Computed values

| Formula | Symmetry | Method | Remark | Result |
|---|---|---|---|---|
| ZrTiCo2 | Fm-3m | PBE | - | maximum local moment m_max 1.03 Bohr magnetons; spontaneous magnetization 0.35 T; Fermi-level spin polarization magnitude 50 %; magnetic energy difference ΔE = E_other − EFM (lowest-energy other order) 22 meV per magnetic atom |
| BaTeO2F2 | P3121 | PBE | - | heat of formation -2.27 eV/atom |
| Mo2Ti3S2 | I4/mmm | r2SCAN | - | volume 16.4 Å³ per atom |
| MnKCs2F6 | I4/mmm | r2SCAN | the magnetic order is undecided | maximum local moment m_max 3.26 Bohr magnetons; spontaneous magnetization 0.25 T; magnetic energy difference ΔE = E_other − EFM (lowest-energy other order) 0.0 meV per magnetic atom |
| CrNbF6 | P-1 | r2SCAN+U | - | volumetric mass density 3.72 g cm⁻³ |
| CoPSe | P213 | r2SCAN | - | heat of formation -0.44 eV/atom |
| CdI2-type VBr2 | P-3m1 | r2SCAN | - | magnetization M 0.00 μB per atom |
| PdHfSb | Pnma | r2SCAN | - | K0 141 GPa |
| U2VN4 | I4/mmm | r2SCAN | - | magnetization M 0.14 μB per atom |
| LaTcGe | P4/nmm | r2SCAN | - | volumetric mass density 7.55 g cm⁻³; energy relative to competing phases 124 meV per atom; cohesive energy per atom 5.24 eV/atom; electronic density of states at the Fermi level N(EF) 0.47 per eV per atom |
| Pt2W3Ta2Sc | P4/mmm | PBE | - | volumetric mass density 16.22 g cm⁻³; cohesive energy per atom 7.51 eV/atom; electronic density of states at the Fermi level N(EF) 0.65 per eV per atom |
| Tl3TaPo4 | I-43m | r2SCAN with spin-orbit coupling | - | VB-edge spin splitting Δv from r2SCAN 5 meV; spin splitting at the bottom of the conduction band with the r2SCAN meta-GGA 168 meV; Rashba coupling strength αR at the bottom of the conduction band in r2SCAN 1.76 eV Å; r²SCAN single-axis weight of the spin polarisation at the bottom of the conduction band 100 %; overall proportion of CBM spin polarization along one axis from r2SCAN 33 % |
| MoYBO6 | P21 | r2SCAN+rVV10 | - | volumetric mass density 4.66 g cm⁻³; cohesive energy per atom 6.57 eV/atom |
| MgRbAs | P213 | r2SCAN | - | magnetization M 0.00 μB per atom |
| CaAgP | P63/mmc | HSE06 | - | calculated energy band gap 0.83 eV |
| Ni6Mg2BH | P4/mmm | r2SCAN | - | volumetric mass density 6.62 g cm⁻³; energy relative to competing phases 21 meV per atom; cohesive energy per atom 4.21 eV/atom; electronic density of states at the Fermi level N(EF) 0.08 per eV per atom |